Computed values

## Ru₅Ti (space group Amm2)
r2SCAN+D3(BJ)-ATM+SOC results
DOS near E_F (about ±0.4 eV): 1.076 states/eV per atom

## La2AlNiO6 (space group C2/m)
DFT-PBEsol results
DOS near E_F (about ±0.4 eV): 0.145 states/eV per atom
spin polarisation near the Fermi level: 82.67 %
max. Γ phonon freq. (computed cell): 713.2 cm-1
maximum site-projected spin moment: 0.752 Bohr magnetons

## AlFe₂Si (space group Fm3̄m)
DFT-r2SCAN results
DOS near E_F (about ±0.4 eV): 0.782 states/eV per atom
max. Γ phonon freq. (computed cell): 415.6 cm-1

## B₈Lu₃Sc (space group P6/mmm), +2% biaxial strain in the (11-20) plane
rev-vdW-DF2 results
DOS near E_F (about ±0.4 eV): 0.299 states/eV per atom
strain-induced change in total energy: 12.01 meV/atom
average in-plane stress (tensile positive): 8.569 GPa

## Ba₂Br₅ (space group Ibam)
DFT-HSE06 results
DOS near E_F (about ±0.4 eV): 0.169 states/eV per atom

## In (space group R-3m)
DFT (LDA) results
DOS near E_F (about ±0.4 eV): 0.382 states/eV per atom

## Cr2TiNbHf2N6 (space group C2)
DFT-r2SCAN results
DOS near E_F (about ±0.4 eV): 0.352 states/eV per atom
spin polarisation near the Fermi level: 10.25 %
max. Γ phonon freq. (computed cell): 664.1 cm-1
maximum site-projected spin moment: 2.645 Bohr magnetons

## Cu3SbTe4 (space group C2/m)
DFT-HSE06 results
DOS near E_F (about ±0.4 eV): 0.326 states/eV per atom
max. Γ phonon freq. (computed cell): 210.1 cm-1